Crystal & System & Functional & Remark & Result \\
\hline
adsorption system of B$_{2}$H$_{6}$ on hydroxylated HfO$_{2}$(001) (monoclinic phase), 7.6 bridging OH nm^-2 & adsorbed without dissociation, 0.95/nm² & HSE06-D3//r2SCAN+rVV10 & not checked against measurements; at best metastable, as a reacted form is lower in r2SCAN+rVV10 & ΔE$_{ads}$ (negative means binding) -0.45 eV \\
NH$_{2}$ at the mono-Cl-terminated Ge(111) surface, one Cl per topmost Ge & adsorbed without dissociation, 0.80/nm² & ωB97M-V//r2SCAN+rVV10 & not checked against measurements; distant slab atoms move, so it may depend on the cell's size & ΔE$_{ads}$ (negative means binding) -0.98 eV \\
CH$_{3}$* on Ru(10-15) at an acac precoverage of 1.8 nm⁻² & 1.69 nm² cell, acac: acetylacetonate & RPBE//rev-vdW-DF2 & the same calculation in rev-vdW-DF2 missed its lab check on clean surfaces & binding energy to the surface (negative if bound) -1.80 eV \\
Mo(PF$_{3}$)$_{6}$ adsorbed on Mo(110) with an I precoverage of 3.4 nm⁻² & supercell area of 1.75 nm² & rev-vdW-DF2 & this method missed its lab check on clean surfaces; a ligand is bound by another atom than usual & binding energy to the surface (negative if bound) -0.76 eV \\
CoCp(CO)2 adsorbed on Si(111), with one Cl on each top Si atom & adsorbed without dissociation, 0.87/nm² & RPBE-D3//r2SCAN+rVV10 & not checked against measurements & ΔE$_{ads}$ (negative means binding) -0.39 eV \\
Ir(MeCp)(cod) adsorbed on Ir(211) precovered with 5.5 H per nm² & 1.82 nm² cell, cod: 1,5-cyclooctadiene & RPBE//rev-vdW-DF2 & the same calculation in rev-vdW-DF2 missed its lab check on clean surfaces; an adsorbate's ring lies on the surface, and has nearly left its metal & binding energy to the surface (negative if bound) 0.15 eV \\
aniline adsorbed on GaN(0001), with three F for every four top Ga atoms & adsorbed without dissociation, 0.95/nm² & r2SCAN+rVV10 & not checked against measurements; the slab has an unscreened polarization field; a bond of the surface opens & ΔE$_{ads}$ (negative means binding) -3.25 eV \\
CO2 adsorbed on Ru/Si-terminated CsCl-type RuSi(110) precovered with 12.3 O per nm² & 0.97 nm² cell & RPBE//rev-vdW-DF2 & the same calculation in rev-vdW-DF2 missed its lab check on clean surfaces; the surface itself rearranges; the layer has a lower arrangement that the search missed; the search may have missed a lower arrangement of the layer; may include a further rebuilding of the surface & binding energy to the surface (negative if bound) 0.09 eV; change in adsorption energy relative to the clean surface (positive = weaker binding) 0.00 eV \\
SiH$_{2}$Cl$_{2}$ adsorbed on AlN(10-10) carrying a single OH on every top-layer Al and a single H on every top-layer N & adsorbed without dissociation, 1.08/nm² & HSE06-D3//r2SCAN+rVV10 & not checked against measurements; the surface is metastable, as it has a lower form & ΔE$_{ads}$ (negative means binding) -0.72 eV \\
Al(C$_{2}$H$_{5}$)$_{3}$ on iodine-covered, Al-terminated θ-CuAl$_{2}$(001) (I coverage 6.2 nm⁻²) & supercell area of 1.46 nm² & RPBE//rev-vdW-DF2 & the same calculation in rev-vdW-DF2 missed its lab check on clean surfaces & binding energy to the surface (negative if bound) 0.27 eV \\
Nb(CH$_{3}$)$_{3}$Cl$_{2}$(ads) on NbSi$_{2}$(10-12) with Si termination and a precoverage of 13.7 Si/nm² & supercell area of 1.53 nm² & RPBE//rev-vdW-DF2 & the same calculation in rev-vdW-DF2 missed its lab check on clean surfaces; an adsorbed state may be short-lived; a ligand has nearly left the adsorbed molecule; the layer has a lower arrangement that the search missed & binding energy to the surface (negative if bound) 0.30 eV; change in adsorption energy relative to the clean surface (positive = weaker binding) -0.11 eV \\
Si$_{2}$Cl$_{6}$ on α-cristobalite SiO$_{2}$ (101) with 4.9 F per square nanometre & adsorbed without dissociation, 0.61/nm² & HSE06-D3//r2SCAN+rVV10 & not checked against measurements & ΔE$_{ads}$ (negative means binding) -0.57 eV \\
CH$_{3}$F adsorbed on the Co/Si termination of CoSi$_{2}$(110) & - & r2SCAN+rVV10//rev-vdW-DF2 & the same calculation in rev-vdW-DF2 missed its lab check & binding energy to the surface (negative if bound) -0.37 eV; formation energy (gas-phase references: CH$_{4}$, HF, H$_{2}$) 0.83 eV \\
Ru(EtCp)2 adsorbed on amorphous Al2O3 with 7.2 F per nm² & adsorbed without dissociation, 0.45/nm² & ωB97M-V//r2SCAN+rVV10 & not checked against measurements; one small patch, and a learned potential made the glass; the surface is metastable, as it has a lower form & ΔE$_{ads}$ (negative means binding) -1.30 eV \\
SiH$_{3}$Cl adsorbed on Ni/Si-terminated NiSi(111) precovered with 1.9 Me-amd per nm² & 1.54 nm² cell, Me-amd: N,N'-dimethylacetamidinate & optB88-vdW//rev-vdW-DF2 & the same calculation in rev-vdW-DF2 missed its lab check on clean surfaces; an adsorbed state may be short-lived; the search may have missed a lower arrangement of the layer & binding energy to the surface (negative if bound) -0.60 eV \\
N$_{2}$O on an otherwise clean Ni(111) surface & adsorbed without dissociation, 1.20/nm² & rev-vdW-DF2 & the same calculation in r2SCAN+rVV10 missed its lab check; at best metastable, as a reacted form is lower in r2SCAN+rVV10 & ΔE$_{ads}$ (negative means binding) -0.60 eV \\
O$_{2}$ adsorbate on a clean IrO$_{2}$(110) substrate & adsorbed without dissociation, 0.83/nm² & rev-vdW-DF2 & the same calculation in r2SCAN+rVV10 missed its lab check; the thin slab distorts & ΔE$_{ads}$ (negative means binding) -2.08 eV \\
Si$_{2}$Cl$_{6}$ on Co/Si-terminated CoSi(100) with 20.5 preadsorbed Co atoms/nm² & supercell area of 1.17 nm² & r2SCAN+rVV10//rev-vdW-DF2 & the same calculation in rev-vdW-DF2 missed its lab check on clean surfaces; the energy of spin polarization is rev-vdW-DF2's; it may split as it lands; the slab's lower magnetic state isn't used & binding energy to the surface (negative if bound) -1.44 eV \\
Al(CH$_{3}$)$_{3}$ adsorbed on Al-terminated RuAl(100) precovered with 2.5 ethylcyclopentadienyl (EtCp) per nm² & supercell area of 1.61 nm² & r2SCAN+rVV10//rev-vdW-DF2 & the same calculation in rev-vdW-DF2 missed its lab check on clean surfaces & binding energy to the surface (negative if bound) -0.79 eV \\
Ni(iPr-amd)2 adsorbed on Al-terminated NiAl(100) & iPr-amd: N,N'-diisopropylacetamidinate & RPBE//rev-vdW-DF2 & the same calculation in rev-vdW-DF2 missed its lab check; an adsorbed state has a lower form, perhaps behind a barrier; some starts fell apart, so it may be short-lived & binding energy to the surface (negative if bound) 0.80 eV; formation energy referenced to solid Ni and gas-phase CH$_{4}$, NH$_{3}$ and H$_{2}$ 19.34 eV \\
ZrCl$_{4}$ on a bare zinc-blende-phase ZnS(110) slab & adsorbed without dissociation, 0.82/nm² & HSE06-D3//r2SCAN+rVV10 & the same calculation in r2SCAN+rVV10 missed its lab check & ΔE$_{ads}$ (negative means binding) -1.61 eV \\
SiH$_{2}$I$_{2}$ adsorbed on Si-terminated RhSi(011) (MnP type, axes b < a < c) carrying 8.2 preadsorbed I per nm² & supercell area of 1.58 nm² & RPBE//rev-vdW-DF2 & the same calculation in rev-vdW-DF2 missed its lab check on clean surfaces & binding energy to the surface (negative if bound) 0.25 eV \\
Si$_{2}$Cl$_{6}$ adsorbed on a PtSi(011) slab (axes b < a < c), Si-terminated and precovered with 15.8 Si per nm² & supercell area of 1.58 nm² & r2SCAN+rVV10//rev-vdW-DF2 & the same calculation in rev-vdW-DF2 missed its lab check on clean surfaces; the search may have missed a lower arrangement of the layer & binding energy to the surface (negative if bound) -0.61 eV; change in adsorption energy relative to the clean surface (positive = weaker binding) -0.04 eV \\
Ti(NMe2)4 adsorbed on hydroxylated β-Ga2O3(010), with 5.8 terminal OH and 5.8 bridging OH per nm² & coverage 0.73 per nm², intact & r2SCAN+rVV10 in VASP & not checked against measurements; partly dissociated, with a bond stretched by over 18%; at best metastable, as a reacted form is lower in r2SCAN+rVV10 & ΔE$_{ads}$ (negative means binding) -1.38 eV \\
RhCl(CO)$_{2}$ adsorbed on the mixed aluminum/rhodium-terminated (110) face of RhAl already covered with 4.0 C$_{2}$H$_{5}$ species per square nanometer & supercell area of 1.01 nm² & rev-vdW-DF2 & this method missed its lab check on clean surfaces & binding energy to the surface (negative if bound) -3.04 eV \\
SiH2(NHtBu)2 adsorbed on hydroxylated wurtzite ZnO(0001), with 5.6 bridging OH per nm² & adsorbed without dissociation, 0.69/nm² & ωB97M-V//r2SCAN+rVV10 & not checked against measurements; the slab has an unscreened polarization field; a bond of the surface opens & ΔE$_{ads}$ (negative means binding) -2.07 eV \\
Rh(CH$_{2}$CHCH$_{2}$)$_{3}$ adsorbed on Rh(211) with an H precoverage of 11.2 nm⁻² & supercell area of 1.78 nm² & optB88-vdW//rev-vdW-DF2 & the same calculation in rev-vdW-DF2 missed its lab check on clean surfaces & binding energy to the surface (negative if bound) -2.22 eV \\
Si$_{2}$H$_{6}$ on the clean bixbyite Y$_{2}$O$_{3}$(111) surface & adsorbed without dissociation, 0.52/nm² & rev-vdW-DF2//r2SCAN+rVV10 & not checked against measurements; at best metastable, as a reacted form is lower in r2SCAN+rVV10 & ΔE$_{ads}$ (negative means binding) -1.14 eV \\
CO2 adsorbed on bare β-Si3N4(0001) & coverage 0.67 per nm², intact & r2SCAN+rVV10 & not checked against measurements; the surface is metastable, as it has a lower form & ΔE$_{ads}$ (negative means binding) -3.67 eV \\
(2,4-dimethylpentadienyl)(ethylcyclopentadienyl)ruthenium adsorbed on bare RuO2(110) & adsorbed without dissociation, 0.85/nm² & rev-vdW-DF2 & the same calculation in r2SCAN+rVV10 missed its lab check; partly dissociated, with a bond stretched by over 18% & ΔE$_{ads}$ (negative means binding) -2.06 eV \\
RuO$_{4}$ on bare, buckled-dimer Si$_{0.5}$Ge$_{0.5}$(100) with p(2×2) periodicity & adsorbed without dissociation, 0.82/nm² & rev-vdW-DF2//r2SCAN+rVV10 & the same calculation in r2SCAN+rVV10 missed its lab check; not fully relaxed; partly dissociated, with a bond stretched by over 18%; the gap nearly closes, so it's sensitive to the cell and method; one random arrangement of the alloy; at best metastable, as a reacted form is lower in r2SCAN+rVV10 & ΔE$_{ads}$ (negative means binding) -4.78 eV \\
F* on Si-terminated tetragonal WSi$_{2}$(112) with additional Si preadsorbed at a coverage of 16.9 nm⁻² & supercell area of 1.24 nm² & RPBE//rev-vdW-DF2 & the same calculation in rev-vdW-DF2 missed its lab check on clean surfaces; the surface itself rearranges; the layer rearranges into a lower form than its reference; the layer has a lower arrangement that the search missed & binding energy to the surface (negative if bound) -5.26 eV \\